Within r2SCAN with HSE06 band edges, a C-for-O substitution (C_O) in alpha-Al₂O₃ (growth conditions chosen to minimise the dopant's formation energy, chemical potentials of 0 eV (C) and -5.24 eV (O) referenced to the elements) (remark: an unsure finite-size correction; not checked against measurements) is found to have a formation energy with Fermi level at valence band top (charge +4) of -6.34 eV and a formation energy with Fermi level at valence band top (charge +3) of -3.10 eV.
A La-for-In substitution (La_In) in c-In₂O₃ (24d site, 6 oxygen neighbours, average distance 2.19 Å, growth conditions that minimize the formation energy, with lanthanum at -4.73 eV and indium at -0.02 eV relative to the pure elements) was studied in r2SCAN with HSE06 band edges (remark: not checked against measurements), where its formation energy with Fermi level at valence band top (charge +2) equals 0.59 eV, its formation energy with Fermi level at valence band top (charge 0) equals 1.15 eV and its formation energy with Fermi level in mid gap equals 1.15 eV.
Within r2SCAN with HSE06 band edges, interstitial Ni (Niᵢ) in beta-Ga₂O₃ (C2/m) (optimal growth conditions for doping, Ni at 0 eV on a chemical-potential scale where the pure element is 0) (remark: a lower state may be missing; an unsure finite-size correction; not checked against measurements) is found to have a formation energy with Fermi level at valence band top (charge +4) of -4.29 eV and a formation energy with Fermi level at valence band top (charge +3) of -3.50 eV.
A Si-for-Te substitution (Si_Te) in alpha-GeTe (R3m) (growth conditions chosen to minimise the dopant's formation energy, chemical potentials of -0.11 eV (Si) and -0.08 eV (Te) referenced to the elements) was studied in r2SCAN+rVV10 with HSE06 band edges + a hydrogenic model with r2SCAN's band mass (remark: not checked against measurements), where its formation energy with Fermi level at valence band top (charge 0) equals 1.81 eV and its formation energy with Fermi level at valence band top (charge -1) equals 1.81 eV.
Within r2SCAN with HSE06 band edges, interstitial N (Nᵢ) in Cu₂O (Pn3̄m) (optimal growth conditions for doping, N at -1.03 eV on a chemical-potential scale where the pure element is 0) (remark: a lower state may be missing; not checked against measurements) is found to have a formation energy with Fermi level at valence band top (charge +1) of 3.27 eV, a formation energy with Fermi level at valence band top (charge 0) of 4.21 eV, a formation energy with Fermi level at valence band top (charge -1) of 5.58 eV and a formation energy with Fermi level in mid gap of 4.21 eV.
A Ga-for-As substitution (Ga_As) in As₂Se₃ (C2/m) (Wyckoff position 4i, 6-fold coordinated by Se at 2.68 Å on average, chemical potentials chosen to minimize the formation energy, μ_Ga = -1.43 eV and μ_As = 0 eV referenced to the elements) was studied in r2SCAN+rVV10 with HSE06 band edges (remark: not checked against measurements), where its formation energy with Fermi level at valence band top (charge 0) equals 0.32 eV and its formation energy with Fermi level in mid gap equals 0.32 eV.
Interstitial As (Asᵢ) in YAG (Y₃Al₅O₁₂) (Ia3̄d) (optimal growth conditions for doping, As at 0 eV on a chemical-potential scale where the pure element is 0) was studied in r2SCAN with HSE06 band edges (remark: a lower state may be missing; an unsure finite-size correction; not checked against measurements), where its formation energy with Fermi level at valence band top (charge +5) equals -5.83 eV, its formation energy with Fermi level at valence band top (charge +4) equals -3.97 eV, its formation energy with Fermi level at valence band top (charge +3) equals -2.94 eV and its formation energy with Fermi level in mid gap equals 6.44 eV.
Within r2SCAN+rVV10 with HSE06 band edges, a Ti-for-B substitution (Ti_B) in hexagonal BN (growth conditions chosen to minimise the dopant's formation energy, chemical potentials of -1.98 eV (Ti) and -0.72 eV (B) referenced to the elements) (remark: not converged with the cell's size; not checked against measurements) is found to have a formation energy with Fermi level at valence band top (charge +1) of 1.49 eV, a formation energy with Fermi level at valence band top (charge 0) of 4.76 eV, a formation energy with Fermi level at valence band top (charge -1) of 9.13 eV, a formation energy with Fermi level at valence band top (charge -2) of 14.88 eV and a formation energy with Fermi level in mid gap of 4.25 eV.